Simulation summary

ErIrSi<sub>3</sub> (erbium iridium silicide) in I4mm, No. 107
functional: r2SCAN meta-GGA
E<sub>f</sub>: -0.82 eV/atom

HfCoNiSi<sub>2</sub> (hafnium cobalt nickel silicide) in Cccm, No. 66
functional: MACE-MPA-0 (machine-learned potential)
Hill-averaged shear modulus G<sub>H</sub>: 86.77 GPa
E<sub>VRH</sub>: 222.9 GPa
Poisson's ratio (Hill): 0.284
polycrystalline longitudinal sound velocity: 5.782 km s⁻¹
v<sub>t</sub> (polycrystal): 3.173 km s⁻¹
Θ<sub>D</sub> (elastic): 441.5 K

Ba<sub>2</sub>CoZnO<sub>2</sub>S<sub>2</sub> in P3m1, No. 156, under biaxial strain of +2.4% in the (0001) plane
functional: DFT (PBEsol)
remark: doubtful
electron effective mass: 6.91 m₀

RhSbS in Pmn2<sub>1</sub>, No. 31
functional: r2SCAN meta-GGA
density ρ: 7.381 g/cm³
mean nearest-neighbor separation: 2.458 Å
a-axis length: 3.816 Å
b-axis lattice constant: 4.981 Å
c lattice constant: 6.077 Å
⟨d⟩ from the Sb site to its 4 NNs: 2.553 Å
observed: RhSbS (pyrite-type derivative): density 7.79 g/cm³ (298 K, ordered, X-ray density)

gray As, under 0.5 GPa
functional: rVV10
density of states within about 0.2 eV of the Fermi energy: 0.110 states/eV per atom

Hf<sub>6</sub>ZrTiO<sub>2</sub> (hafnium zirconium titanium oxide) in P4/mmm, No. 123
functional: DFT (PBEsol)
bulk modulus K: 147 GPa

SnSi7 in P-4m2, on the lattice of GeSi7
functional: GFN1-xTB (tight binding)
C<sub>44</sub>: 39.46 GPa
Poisson's ratio (Hill): 0.339
polycrystalline longitudinal sound velocity: 7.094 km s⁻¹
v<sub>t</sub> (polycrystal): 3.500 km s⁻¹
Θ<sub>D</sub> (elastic): 416.0 K

Sn3Si3C4Ge2 in P3m1, at 4 GPa
functional: r²SCAN+rVV10
mean atomic volume: 16.0 Å3/atom

Cr<sub>3</sub>AlN<sub>2</sub> (chromium aluminum nitride) in P6<sub>3</sub>/mmc, No. 194
functional: DFT-LDA
theoretical electronic band gap: 0.00 eV

CoAg<sub>2</sub>Ni<sub>6</sub>Cu<sub>6</sub> intermetallic in Fmm2, No. 42, under 6 GPa
functional: r2SCAN meta-GGA
density of states within about 0.4 eV of the Fermi energy: 0.696 states/eV per atom
spin polarization ratio near the Fermi energy: -57.02 %
largest atomic spin magnetic moment: 1.914 μB

Zr<sub>3</sub>AlS (zirconium aluminum sulfide) in Cmcm, No. 63
functional: r2SCAN meta-GGA
density of states within about 0.2 eV of the Fermi energy: 0.669 states/eV per atom
Hill-averaged shear modulus G<sub>H</sub>: 57.23 GPa
E<sub>VRH</sub>: 148.6 GPa
Poisson's ratio (Hill): 0.298
polycrystalline longitudinal sound velocity: 6.029 km s⁻¹
v<sub>t</sub> (polycrystal): 3.232 km s⁻¹

WRu<sub>3</sub>CoSi<sub>5</sub> (tungsten ruthenium cobalt silicide) in P4mm, No. 99
functional: HSE06 hybrid DFT
remark: without LO-TO splitting
top zone-centre optical mode: 472 cm^-1

MnFe3Ni8 in Fmmm, +1.5% shear strain between [001] and [010]
functional: r2SCAN meta-GGA
net magnetization: 1.53 μB per atom

LiAgAl<sub>2</sub>Sn<sub>2</sub>Se<sub>8</sub> in Imm2, No. 44, uniaxially strained by +1.5% along [001], zero transverse strain
functional: DFT (PBEsol)
strain energy: 1.123 meV atom⁻¹
axial stress under uniaxial loading (tensile positive): 1.079 GPa

In2Al4AsPSb4 in Cm, +2.25% shear strain between [001] and [010]
functional: PET-OMAD-S (machine-learned potential)
strain energy: 1.108 meV atom⁻¹
shear stress σ<sub>s</sub>: 0.555 GPa

TaSn<sub>2</sub>Pt<sub>2</sub>Se<sub>10</sub> (tantalum tin platinum selenide) in P-3m1, No. 164, uniaxially strained by +1.6% along [1-100], zero transverse strain
functional: HSE06+D3(BJ)
density of states within about 0.4 eV of the Fermi energy: 0.158 states/eV per atom
strain energy: 2.623 meV atom⁻¹
axial stress under uniaxial loading (tensile positive): 2.399 GPa